Calculated properties

Tl2PbBe2F8 [R-3m] by r2SCAN+rVV10 => electrons' distance to the next band at their edge 1.06 eV, holes' least distance to the next band, among the states near their edge 0.17 eV, hole mass in the lightest direction 4.12 mₑ, hole mass in the heaviest direction 5.38 mₑ, distance from the holes' edge to the other spin's 0.00 eV, holes' distance to the next band at their edge 0.47 eV